Computed values

non-crystalline InGaZnO4 formed by cooling at 270 kelvin per picosecond, In atom (bonded to 6 O; 3.74 Å from the defect) at interstitial H (charge -1; as H on metal; nearest metals Ga at 1.6 Å, Zn at 3.0 Å, In at 3.0 Å, Zn at 3.1 Å and Ga at 3.2 Å) | HSE06 on r2SCAN geometries (remark: such values missed their lab check, which had only other elements; a learned potential made the glass; usually not the lowest form at this charge; includes a lasting rearrangement of the glass) | ¹¹⁵In C_Q: -326 MHz
amorphous In-Ga-Zn-O (In:Ga:Zn = 3:1:2), In atom (bonded to 6 O; 2.59 Å from the defect) at an O vacancy holding one H (charge +1; as H on metal; the missing O was bonded to 3 In and 1 Zn; nearest metals Zn at 1.8 Å, In at 2.1 Å, In at 2.5 Å, In at 2.6 Å and Zn at 3.6 Å) | DFT-r2SCAN (remark: such values missed their lab check, which had only other elements; a learned potential made the glass) | ¹¹⁵In C_Q: -209 MHz | EFG asymmetry parameter η: 0.56
amorphous indium-gallium oxide (3:1 In:Ga), In atom (bonded to 5 O at 2.08 to 2.22 Å), defect-free, quenched sample 2 | DFT-r2SCAN (remark: such values missed their lab check, which had only other elements; a learned potential made the glass) | ¹¹⁵In C_Q: 148 MHz | EFG asymmetry parameter η: 0.21
amorphous In-Ga-Zn-O (In:Ga:Zn = 10:1:1), In atom (neighbours O at 2.05, 2.15, 2.16 and 2.18 Å; H at 1.84 Å; nearest metal In at 3.21 Å; 1.84 Å from the defect) at interstitial H (charge -1; as H on metal; nearest metals In at 1.8 Å, In at 1.9 Å, Ga at 3.1 Å, Ga at 3.3 Å and In at 3.3 Å) | HSE06 on r2SCAN geometries (remark: such values missed their lab check, which had only other elements; a learned potential made the glass; usually not the lowest form at this charge; includes a lasting rearrangement of the glass) | ¹¹⁵In C_Q: 219 MHz | EFG asymmetry parameter η: 0.82
amorphous In-Ga-Zn-O (In:Ga:Zn = 1:4:1), In atom (bonded to 6 O at 2.06 to 2.62 Å), defect-free, quenched sample 2 | HSE06 on r2SCAN geometries (remark: such values missed their lab check, which had only other elements; a learned potential made the glass) | ¹¹⁵In C_Q: -156 MHz
amorphous In-Ga-Zn oxide (In:Ga:Zn = 2:2:1), In atom (bonded to 6 O at 2.07 to 2.25 Å), defect-free, quenched sample 7 | HSE06 on r2SCAN geometries (remark: such values missed their lab check, which had only other elements; a learned potential made the glass) | ¹¹⁵In C_Q: -151 MHz
amorphous indium-gallium oxide (1:5 In:Ga), In atom (bonded to 5 O; to 6 O without the defect; 3.08 Å from the defect) at interstitial H (charge +1; as a hydroxyl; nearest metals Ga at 2.3 Å, Ga at 2.4 Å, Ga at 2.5 Å, In at 3.1 Å and In at 3.2 Å) | DFT-r2SCAN (remark: such values missed their lab check, which had only other elements; a learned potential made the glass) | ¹¹⁵In C_Q: -355 MHz | EFG asymmetry parameter η: 0.33
amorphous In-Ga-Zn-O (In:Ga:Zn = 3:1:1), In atom (bonded to 6 O at 2.10 to 2.36 Å), defect-free, quenched sample 4 | HSE06 on r2SCAN geometries (remark: such values missed their lab check, which had only other elements; a learned potential made the glass) | ¹¹⁵In C_Q: -214 MHz
amorphous indium-zinc oxide (2:1 In:Zn), In atom (bonded to 5 O; 3.09 Å from the defect) at interstitial H (charge -1; as a hydroxyl; nearest metals In at 2.5 Å, In at 2.8 Å, In at 2.8 Å, In at 3.1 Å and In at 3.4 Å) | LAK on r2SCAN geometries (remark: such values missed their lab check, which had only other elements; a learned potential made the glass; metals trap two of the electrons, and in HSE06 such forms are almost never as stable as charge +1; includes a lasting rearrangement of the glass) | ¹¹⁵In C_Q: -180 MHz
amorphous In-Ga-Zn oxide (In:Ga:Zn = 1:1:2), In atom (bonded to 6 O; 3.76 Å from the defect) at an O vacancy holding one H (charge +1; as H on metal; the missing O was bonded to 1 In and 3 Zn; nearest metals Zn at 1.8 Å, In at 2.1 Å, Zn at 2.3 Å, Zn at 2.5 Å and Zn at 3.6 Å) | DFT-r2SCAN (remark: such values missed their lab check, which had only other elements; a learned potential made the glass) | ¹¹⁵In C_Q: -294 MHz | EFG asymmetry parameter η: 0.86
amorphous In2O3, In atom (bonded to 6 O; 2.79 Å from the defect) at interstitial H (charge +1; as a hydroxyl; nearest metals In at 2.6 Å, In at 2.7 Å, In at 2.8 Å, In at 2.9 Å and In at 3.1 Å) | DFT-r2SCAN (remark: such values missed their lab check, which had only other elements; a learned potential made the glass) | ¹¹⁵In C_Q: 255 MHz | EFG asymmetry parameter η: 0.75
amorphous In-Ga-Zn oxide (In:Ga:Zn = 4:2:3), In atom (with a share of the trapped electrons; neighbours O at 2.12, 2.16, 2.18 and 2.20 Å; nearest metal In at 3.09 Å; 2.07 Å from the defect) at an O vacancy (charge 0; the missing O was bonded to 3 In and 1 Zn; nearest metals In at 1.7 Å, In at 2.1 Å, Zn at 2.4 Å, In at 2.7 Å and Zn at 3.1 Å) | DFT-r2SCAN (remark: such values missed their lab check, which had only other elements; a learned potential made the glass; it may ionize in a larger cell) | ¹¹⁵In C_Q: 253 MHz | EFG asymmetry parameter η: 0.70